{"formula": "the reaction Ru(tmm)(CO)3* → Ru(CO)3* + tmm* on Ru(10-15)", "case": "tmm: trimethylenemethane", "xc": "r2SCAN+rVV10//rev-vdW-DF2", "remark": "this method puts whole depositions too far uphill", "reaction energy (each species adsorbed separately) [eV]": -0.87}
{"formula": "elementary step SiF3* + * → SiF2* + F* on Mo(321)", "xc": "optB88-vdW//rev-vdW-DF2", "remark": "not checked against measurements", "reaction energy (each species adsorbed separately) [eV]": -0.62}
{"formula": "the reaction SiH2F* → SiHF* + H* on W(110)", "xc": "optB88-vdW//rev-vdW-DF2", "remark": "not checked against measurements", "reaction energy (each species adsorbed separately) [eV]": -0.34}
{"formula": "elementary step CF3C(O)2CHC(CF3)O* + * → CHC(CF3)O* + CF3C(O)O* on Rh(111)", "xc": "RPBE//rev-vdW-DF2", "remark": "not checked against measurements", "reaction energy (each species adsorbed separately) [eV]": -1.46}
{"formula": "otherwise uncovered silicon (001) surface with 2×1 periodicity", "case": "reaction GeH2C4H9* → GeH2* + H* + CH2C(CH3)2(g) (β-hydride elimination; the group's β H atom goes to a surface Si atom that is three or more bonds from its site) at the two atoms of one dimer (Si-GeH2C4H9 and Si-H), 2.36 nm² cell", "xc": "rev-vdW-DF2//r2SCAN+rVV10", "remark": "not checked against measurements", "reaction energy (to the separated products) [eV]": 1.88}
{"formula": "hydroxylated m-ZrO2(-111) with 4.5 bridging OH/nm²", "case": "reaction O-H* + HfI4 → O-HfI3* + HI, 1.33 nm² cell", "xc": "ωB97M-V//r2SCAN+rVV10", "remark": "not checked against measurements; other bonds change too", "reaction energy (from the separated reactants to the adsorbed products) [eV]": -2.41, "reaction energy (from the separated reactants to the separated products) [eV]": -1.87, "desorption energy of the gaseous product [eV]": 0.54}
{"formula": "amorphous SiO2 with 4.1×10¹⁴ OH/cm²", "case": "reaction aniline → NHPh* + H* (by N-H scission, opening one of the surface's Si-O bonds), 1.45 nm² cell", "xc": "rev-vdW-DF2//r2SCAN+rVV10", "remark": "not checked against measurements; one patch of a glass that a learned potential made; the slab has a lower form", "reaction energy (from the separated reactants to the adsorbed products) [eV]": -0.35}
{"formula": "SiN* → N* + Si* on Ir(211)", "xc": "RPBE//rev-vdW-DF2", "remark": "not checked against measurements", "reaction energy (each species adsorbed separately) [eV]": -0.68}